| Crystal | Symmetry | Case | Theory | Work function [eV] | lab value |
|---|---|---|---|---|---|
| (0001) CaAu$_3$Al$_7$ surface | R$\bar{3}$c | top layer Ca, then 3 Al | DFT (r2SCAN) | 3.12 | - |
| (11$\bar{2}$0) HfMoP surface | P$\bar{6}$2m | top layer a half layer of Mo, then 3 P | DFT (r2SCAN) | 4.25 | - |
| (110) ZrCo$_4$Zn surface | F$\bar{4}$3m | top layer a half layer of Co, then ZrCo$_2$Zn | DFT (r2SCAN) | 4.20 | - |
| HoCd | Pm-3m | (110) surface, ending in HoCd over HoCd | DFT (r2SCAN) | 3.74 | - |
| (101) D023-ZrGa$_3$ surface | I4/mmm | top layer Ga, then Ga, Ga and Zr | DFT (r2SCAN) | 4.52 | - |
| (001) Ba$_2$SrRuO$_6$ surface | I4/m | top layer SrRuO$_4$, then O | DFT (r2SCAN) | 3.82 | - |
| (001) HfTi$_2$Pd$_4$Sb$_4$ surface | I$\bar{4}$2m | top layer a half layer of Pd, then Sb | DFT (r2SCAN) | 4.17 | - |
| (11$\bar{2}$0) Zr$_3$Co$_2$CuAl$_3$ surface | P$\bar{6}$2m | top layer Al, then 2 Zr | DFT (r2SCAN) | 3.78 | - |
| (101) Sc$_4$GeS$_3$ surface | I4/mmm | top layer ScS, then ScGe | DFT (r2SCAN) | 3.10 | - |
| Ca4Ir8As7 | P21/m | (001) surface, ending in Ir over As and CaAs | DFT (r2SCAN) | 4.14 | - |
| (101) Zr$_2$Au surface | I4/mmm | top layer Zr, then Zr | DFT (r2SCAN) | 3.56 | - |
| HfRh4Al3 | R-3m | (11-20) surface, ending in HfRh4Al3 over HfRh4Al3 | DFT (r2SCAN) | 4.71 | - |
| Mg23Al30 | R-3 | (01-12) surface, ending in Mg over Al (out of MgAl) and Al | DFT (r2SCAN) | 3.91 | - |
| TiNb2C3 | C2/m | (131) surface, ending in TiNb2C3 over TiNb2C3 | DFT (r2SCAN) | 3.62 | - |
| chalcopyrite CuInSe2 | I-42d | (001) surface, ending in half a plane of CuIn over 2 Se | DFT (r2SCAN) | 4.38 | CuInSe2 (chalcopyrite, I-42d): work function = 5.2 eV |
| (100) B2 HoHg surface | - | top layer a half layer of Hg, then Ho | DFT (r2SCAN) | 4.13 | - |
| (111) CuCr$_2$Se$_4$ surface | Fd$\bar{3}$m | top layer Cr, then Cu | DFT (r2SCAN) | 3.88 | - |
| (10$\bar{1}$1) KCu$_4$As$_2$ surface | R$\bar{3}$m | top layer a half layer of K, then Cu | DFT (r2SCAN) | 3.42 | - |
| (001) YPdPt$_2$ surface | P4/mmm | top layer YPd, then 2 Pt | DFT (r2SCAN) | 3.69 | - |
| D023 MnPd3 | I4/mmm | (101) surface, ending in Mn over Pd and Mn | DFT (r2SCAN) | 4.22 | - |
| (115) V$_6$O$_{13}$ surface | Fmmm | top layer O (out of 5 O), then 4 O (out of 5 O) and V | DFT (r2SCAN) | 5.74 | - |
| (111) Sc$_6$Ru$_7$Al$_{16}$ surface | Fm$\bar{3}$m | top layer 3 Sc, then 3 Al | DFT (r2SCAN) | 2.99 | - |
| (10$\bar{1}$1) Ni$_3$Pt$_4$ surface | R3 | top layer Ni, then Pt, Pt, Pt, Ni and Pt | DFT (r2SCAN) | 4.87 | - |
| (10$\bar{1}$0) MgMn$_3$Ru$_3$As$_4$ surface | P$\bar{6}$m2 | top layer Mn, then 2 As | DFT (r2SCAN) | 4.26 | - |